crystal & symmetry & method & computed bandgap energy [eV] \\
\hline
lithium thioantimonite (Li$_3$SbS$_3$) & R3c & HSE06@PBE & 3.27 \\